DFT results

Ti$_{2}$VMoN$_{2}$ (Imm2) by r2SCAN → calculated electronic band gap 0.00 eV
SnSTe (I2$_{1}$2$_{1}$2$_{1}$), -3% uniaxial strain along [100], other dimensions held by PBEsol → strain energy 3.163 meV/atom, uniaxial stress σ (positive in tension) -1.068 GPa
Y$_{4}$OS$_{3}$ (Cmmm) by r2SCAN → cell volume per atom 19.4 Å3/atom
Hf$_{4}$CO$_{3}$ (P4/mmm), on the lattice of Hf4CN3 by mBEEF → density of states within about 0.2 eV of the Fermi energy 0.381 states/eV per atom
SrMn$_{2}$Bi$_{2}$ (P$\bar{3}$m1) by r2SCAN (remark: not the ground state) → mass density 6.602 g/cm^3, mean nearest-neighbour distance 2.998 Å, a 4.743 Å, lattice parameter c 7.947 Å, average distance from the Sr site to its 6 nearest neighbors 3.426 Å
Rb$_{2}$Cd$_{2}$SnTe$_{4}$ (C2/m) by PET-MAD-S 1.6 (machine-learned potential) (remark: without LO-TO splitting) → highest phonon wavenumber at q = 0 (without LO–TO splitting) 161 1/cm
Ir$_{2}$Rh$_{2}$Cu (Cm) by PET-OMat-S (machine-learned potential) → bulk modulus B 250 GPa
In2Sc2Ni (Fmmm) by MACE-MPA-0 (machine-learned potential) (remark: doubtful: it relaxed to a cell whose proportions differ from the given one's by over 8%) → highest Gamma-point phonon wavenumber of the calculated cell 208.1 1/cm
Ni2B (I4/mcm), at 8 GPa by r2SCAN → lowest zone-center optical phonon frequency (negative if imaginary) 172.0 1/cm
ordered Ga$_{0.75}$Al$_{0.25}$Sb (Pm) by r2SCAN → lowest zone-center optical phonon frequency (negative if imaginary) 43.22 1/cm
ordered Mg$_{0.25}$Zn$_{0.75}$Se$_{0.75}$Te$_{0.25}$ (Pmm2) by PBEsol (remark: doubtful) → ε$_{s}$ 9.9
PbCd$_{3}$Se$_{2}$Te$_{2}$ (Amm2) by HSE06 → calculated electronic band gap 1.57 eV
ordered Mg$_{0.2}$Cd$_{0.2}$Zn$_{0.6}$O (R3m) by PBEsol (remark: without LO-TO splitting) → highest phonon wavenumber at q = 0 (without LO–TO splitting) 614 1/cm
Ti6InSn (Pm-3) by PBEsol → cell volume per atom 17.3 Å3/atom
Cu$_{4}$TiTe$_{4}$ (I$\bar{4}$2m), +1.5% uniaxial strain along [110] by r2SCAN → ε$_{s}$ 12.6
NbIr7 (Fm-3m), on the lattice of ZrIr7 by PBEsol+DMFT → largest paramagnetic-state d-shell local moment at long times 0.058 Bohr magnetons, largest instantaneous d-electron local moment 1.704 Bohr magnetons, quasi-particle mass in units of the bare band mass 1.011
PdAl2 (Fm-3m), +3.6% biaxial strain in the (001) plane, other dimensions held by PET-MAD-S 1.6 (machine-learned potential) → lowest zone-center optical phonon frequency (negative if imaginary) 195.5 1/cm
Ba$_{4}$N$_{2}$HCl (R$\bar{3}$m), on the lattice of Sr4N2HCl by PBE0 → calculated minimum direct band gap 2.173 eV
ordered Zn$_{0.5}$Cd$_{0.5}$AlI$_{4}$ (P1) by HSE06+D3(BJ) → lowest zone-center optical phonon frequency (negative if imaginary) 28.83 1/cm
BeHgMg2Te4 (R3m) by PBEsol → average electron effective mass 0.10 m0
ordered Hf$_{0.5}$Zr$_{0.5}$S$_{1.5}$Se$_{0.5}$ (Pm), -1% uniaxial strain along [001] by DSH → calculated minimum direct band gap 1.900 eV
Dy$_{4}$Pt$_{4}$BiSb$_{3}$ (P$\bar{4}$3m) by PET-OMat-S (machine-learned potential) → E$_{f}$ -1.16 eV per atom
ScInSe$_{2}$ (P6$_{3}$/mmc), -2% biaxial strain in the (0001) plane by GW (G0W0 from HSE06) → calculated minimum direct band gap 2.404 eV
BaBTe$_{3}$ (P1) by r2SCAN → lowest zone-center optical phonon frequency (negative if imaginary) 22.27 1/cm